C diffusion along the Σ5 (001) twist grain boundary in bcc Mo by PBEsol (remark: the same calculation in r2SCAN missed its lab check) → energy of the substitutional C above the most stable state of C there 2.29 eV, energy of the interstitial C above the most stable state of C there 0.00 eV